First-principles data

* (010) Mg₈Au₃Sn₂ surface (space group Cmmm), film thickness 6.8 Å: r2SCAN WF 4.48 eV
* (111) RhIn₂ surface (space group Fm3̄m), film thickness 10.9 Å: mBEEF WF 4.18 eV
* CaMgYZn, slab model of the (110) surface, thickness ≈ 10 Å: optB88-vdW WF 2.41 eV
* (110) YScAuAg surface (space group F4̄3m), film thickness 7.4 Å: PBEsol WF 3.44 eV
* (001) Rh₈Co surface (space group I4/mmm), film thickness 7.5 Å: HSE06 (remark: not the ground state; doubtful) WF 4.59 eV
* TaMoS₂Se₂ (space group Pmc2₁), two-dimensional (2D) nanosheet, layer number N = 1: SG4 (remark: doubtful) WF 5.60 eV
* (100) LaNi₄Zn₂ surface (space group I4/mmm), film thickness 9.3 Å: WC WF 3.54 eV
* CaZr5N6 (space group C2/m), (010) surface, 4.9 Å film: r2SCAN+SOC WF 2.95 eV
* (010) Sr₅Ca surface (space group Pmmn), film thickness 12.5 Å: r2SCAN WF 2.52 eV
* (112̄0) BaRhCu₂ surface (space group R3m), film thickness 6.4 Å: r2SCAN WF 3.06 eV
* (101) Co₃PdNi₂ surface (space group P4/mmm), film thickness 9.8 Å: vdW-DF2 WF 4.59 eV
* (110) Sr₄ZnIn₃ surface (space group P4/mmm), film thickness 13.9 Å: r2SCAN+D4 WF 2.97 eV
* (110) Ir₅Pt surface (space group P4/mmm), film thickness 3.8 Å: r2SCAN WF 5.85 eV
* (110) ZrPd₅Zn₄ surface (space group P4/mmm), film thickness 8.5 Å: HSE06 WF 4.32 eV
* Ni2Cu3Al3 (space group P-62m), (10-10) surface, 5.6 Å film: PBEsol WF 4.60 eV
* (110) BaSrIn surface (space group F4̄3m), film thickness 11.5 Å: r2SCAN+SOC WF 2.70 eV
* (001) B19 VPt surface (space group Pmma), film thickness 4.7 Å: r2SCAN WF 5.09 eV
* Ag₂WSe₄, substitutional vanadium on the tungsten site in a sheet, 1 out of 4: BEEF-vdW WF 5.61 eV
* (010) Sr₂AgGe₂ surface (space group C2/m), film thickness 9.3 Å: HISS WF 2.88 eV
* TeAsCl (space group P6₃mc), two-dimensional (2D) nanosheet, N = 3 layers: HSE06+D3(BJ) (remark: doubtful) WF 7.76 eV
* Pt2Ni5Ga2 (space group C2/m), (100) surface, 10.5 Å film: WC WF 4.25 eV
* (0001) Rh₂Ni₃ surface (space group R3̄m), film thickness 10.3 Å: PBEsol WF 5.07 eV
* nickel trifluoride, slab model of the (112̄0) surface, thickness ~10 Å, H replacing the outermost F atoms: r2SCAN WF 6.49 eV
* Y₂CoAl₄Ge₂, slab model of the (001) surface, thickness ≈ 10 Å, indices referred to the ordered cell: BEEF-vdW WF 3.02 eV